Computed values

With HSE06@PBE, we obtain for Ga2AlSb3 [I-4m2] a calculated band gap E_g of 1.03 eV.
Calculations on K2LiVS4 [Fddd] (biaxially strained by -2% in the (001) plane) with LDA yield a calculated band gap E_g of 1.23 eV.